(110) face of silicon in which every outermost atom carries one hydrogen atom, reaction AsH3 → AsH2* + H* (opening one of the surface's Si-Si bonds), 1.25 nm² cell; HSE06-D3(BJ)//r2SCAN+rVV10 (remark: not checked against measurements); final-state energy with products adsorbed, relative to reactants at infinite separation 0.04 eV
elementary step SiCH₃* → CH₃* + Si* on C-covered Mo(110) with 12.5 preadsorbed C atoms per nm², 1.12 nm² cell; optB88-vdW//rev-vdW-DF2 (remark: not checked against measurements; the surface itself rearranges; the layer rearranges into a lower form than its reference; an adsorbed state may be short-lived; the layer has a lower arrangement that the search missed; may include a further rebuilding of the surface); ΔE of reaction with adsorbates at infinite separation -0.57 eV